DFT (r2SCAN) predicts that MgPd2Au5 (Pbam, #55) has a real part of the relative permittivity at 633 nm of -9.7 and an imaginary part of the dielectric constant at a wavelength of 633 nm of 14.
DFT (r2SCAN) predicts that CaCe3P4 (Cmmm, #65) has a real part of the relative permittivity at 633 nm of 11 and an imaginary part of the dielectric constant at a wavelength of 633 nm of 12.
DFT (r2SCAN) predicts that Ba2Zn3InGe4 (P-4m2, #115) has a real part of the relative permittivity at 633 nm of 6.5 and an imaginary part of the dielectric constant at a wavelength of 633 nm of 23.
DFT (r2SCAN) predicts that Pd2Cu2Au3 (C2/m) has a real part of the relative permittivity at 633 nm of -8.0 and an imaginary part of the dielectric constant at a wavelength of 633 nm of 15.